DFT results

Within DFT (r2SCAN), a Ga atom (bonded to 4 O; 3.21 Å from the defect) at interstitial H (charge -1; as H on metal; nearest metals In at 1.8 Å, In at 1.9 Å, Ga at 3.1 Å, Ga at 3.2 Å and Zn at 3.4 Å) in amorphous InGaZnO4 (a-InGaZnO4) (remark: not checked against measurements; a learned potential made the glass; usually not the lowest form at this charge; includes a lasting rearrangement of the glass; without the cell's charged background, about 0.2 eV higher per unit of positive charge; with the core hole its sign may differ) is found to have a Ga 1s binding energy shift in the initial-state approximation, relative to the Ga mean in the pristine film of -0.33 eV and a Ga 1s binding energy shift in the initial-state approximation, relative to the same atom without the defect of 0.11 eV.